crystal  symmetry  system  method  mean atomic volume [Å^3/atom]
zinc-blende SiGe  F-43m  at 3 GPa  DFT (r2SCAN)  20.6
monoclinic ordered Sb$_2$Te$_{0.5}$Se$_{2.5}$  Cm  -  rVV10  29.3
orthorhombic tantalum molybdenum vanadium carbide Ta$_2$MoVC$_4$  Pmm2  -  optPBE-vdW  10.9
tetragonal Cs$_4$RbCuO$_2$S  P4/mmm  -  MACE-MPA-0 (machine-learned potential)  35.4
tetragonal ordered Ba$_{0.8}$Ca$_{0.2}$O  I4/m  -  HSEsol+SOC  19.1
LiAu2Si  Fm-3m  -  HSE12s+SOC  14.9
rhombohedral aluminum gallium phosphide Al$_2$GaP$_3$  R3  -  LC-ωPBE  19.9
B5N4Sb  I-4m2  -  GFN1-xTB (tight binding)  8.1
orthorhombic Ir$_6$Zn$_3$Zr$_2$Al intermetallic  Immm  -  DFT (r2SCAN)  14.9
monoclinic ordered BeZnTe$_{0.5}$Se$_{1.5}$  Pm  biaxially strained by +1% in the (100) plane  HSE12  21.6
B2PSb  R3m  +1.5% uniaxial strain along [0001]  DFT (LDA)  14.8
orthorhombic CaAg$_2$SiS$_4$  I222  -  DFT (LDA)  19.8
tetragonal Mg$_4$IrCu intermetallic  I422  at 2.5 gigapascals  DFT-PBEsol  17.3
orthorhombic ZnAgIn$_2$Al$_6$ intermetallic  Amm2  -  hybrid DFT (HSE06)  19.7
trigonal HfSn$_3$S$_3$Se$_5$  P3m1  [11-20] axis strained uniaxially by +1.5%  rVV10  25.7
triclinic Li$_2$MgGeSe$_3$S  P1  -  TPSS  23.9